Computed values

According to r2SCAN meta-GGA, ScGaSiO5 [C2/m, no. 12] has a computed least direct gap of 4.52 eV.

At the r2SCAN meta-GGA level, Li5Al2CrNb2O10 [R-3m, no. 166] shows a gain of a spin spiral over the lowest collinear order of 1.2 meV per magnetic atom, a twist of the spin spiral of 419 ° per nm, a period of the spin spiral of 9 Å and an angle from collinear of the spiral's nearest spins that turn of 60 °.